Calculated properties

1. antiperovskite La3InO in Pm-3m, Bi incorporated on the In sublattice, 1-in-8 replacement: r2SCAN meta-GGA (remark: doubtful) substitution energy E_sub -0.37 eV
2. MgCu2SiS2Se2 in C2, N incorporated on the S sublattice, 1-in-8 replacement: PET-OMat-S (machine-learned potential) substitution energy E_sub 1.06 eV
3. CaTiO3 (calcium titanium oxide) in Imma, P incorporated on the O sublattice (4-fold site), 1-in-24 replacement: r2SCAN meta-GGA substitution energy E_sub 8.08 eV
4. Ti2TaMo6 in C2/m, (100) surface, 7.7 Å film: HSE06 hybrid DFT vacuum work function 3.86 eV
5. Ni3CuAl2 in P4/mmm, (110) surface, 6.1 Å film: DFT-LDA (remark: doubtful: it includes the strain energy of another functional's geometry) surface energy 1.94 J m-2
6. La6GaSb2(10-10) slab in P-62m, 14.7 Å thick layer: r2SCAN meta-GGA vacuum work function 2.87 eV
7. BaAu2GaGe in P4/nmm: r²SCAN+SOC mean density of states in a window of roughly ±0.2 eV centred on E_F 0.425 states/eV per atom
8. La2Ag3CuSn4 in P-4m2: r2SCAN meta-GGA mean density of states in a window of roughly ±0.4 eV centred on E_F 0.369 states/eV per atom
9. Ta8W(100) slab in I4/mmm, 4.9 Å thick layer: GGA-PBEsol surface energy 2.80 J m-2
10. Sn5Ge4Si3 in Cm: SG4 mean density of states in a window of roughly ±0.4 eV centred on E_F 0.181 states/eV per atom
11. BaFe2Si2 in I4/mmm: HSE06 hybrid DFT (remark: doubtful: it includes the strain energy of another functional's geometry) ΔH_f 0.22 eV atom⁻¹
12. Hf2AlC MAX phase(11-20) slab, 8.1 Å thick layer: N12 vacuum work function 2.89 eV
13. Cd3Zn2SeTe4 in F222, Br incorporated on the Te sublattice (next to 2 Cd and 2 Zn), 1-in-12 replacement: r2SCAN meta-GGA unit cell dimension a 6.297 Å, b-axis length 6.289 Å, lattice parameter c 31.71 Å, mean dopant-site bond length (CN = 4) 2.854 Å, ΔV/V (per-atom volumes) 0.877 %
14. RhCu2In in P4/mmm, Co incorporated on the Rh sublattice, 1-in-8 replacement: GGA-PBEsol mean density of states in a window of roughly ±0.4 eV centred on E_F 0.339 states/eV per atom
15. W3B4 in Immm: r2SCAN meta-GGA calculated E_g 0.00 eV
16. Ca2Cu3AlGe4 in P-4m2: GGA-PBEsol c33 167.9 GPa, c44 49.60 GPa, Poisson's ratio (Voigt–Reuss–Hill average) 0.268